crystal; case; functional; remark; result
CF3COOH adsorbed on dehydrated a-SiO2 with strained, exposed Si sites and a free OH density of 1.4 nm⁻²; adsorbed as the whole molecule, 0.69 per square nanometre; rev-vdW-DF2//r2SCAN+rVV10; "the same calculation in r2SCAN+rVV10 missed its lab check; one small patch, and a learned potential made the glass; the surface is metastable, as it has a lower form; at best metastable, as a reacted form is lower in r2SCAN+rVV10"; adsorption energy (negative if bound) -0.90 eV
1,3-dimethylimidazol-2-ylidene adsorbed on TiN(111), with a full layer of O in the places of the next N; adsorbed as the whole molecule, 1.08 per square nanometre; r2SCAN+rVV10; "not checked against measurements; an idealized termination; a bond of the surface opens"; adsorption energy (negative if bound) -1.82 eV
CH2CHI on Rh(111); -; rev-vdW-DF2; "this method missed its lab check; some starts fell apart, so it may be short-lived"; "adsorption energy (negative if bound) -2.12 eV; formation energy (against CH4(g), HI(g) and H2(g)) 0.75 eV"
COS on amorphous HfO2 with 6.7 OH/nm²; adsorbed as the whole molecule, 0.84 per square nanometre; ωB97M-V//r2SCAN+rVV10; "not checked against measurements; one small patch, and a learned potential made the glass"; adsorption energy (negative if bound) -0.58 eV